Computed values

Compound; Symmetry; Case; Method; Result
LiOH (anhydrous lithium hydroxide); P4/nmm, no. 129; +2% biaxial strain in the (001) plane; DFT (r2SCAN); mh* (harmonic average over directions) 1.851 mₑ
MoO2Br2; Cc; +3% shear strain between [001] and [010]; rev-vdW-DF2; "mh* (harmonic average over directions) 1.392 mₑ; strain energy 1.467 meV per atom; shear stress τ 0.694 GPa"
ZrCaSb2; R-3m, no. 166; on the lattice of CaZrBi2; DFT (PBEsol); "density of electronic states g(E) within roughly 0.2 eV on either side of the Fermi level 0.262 states/eV per atom; ⟨vF⟩ 5.375 10⁵ m/s"
Li2ScInI6; Fm-3m; -; DFT (PBE); ΔHf -0.89 eV per atom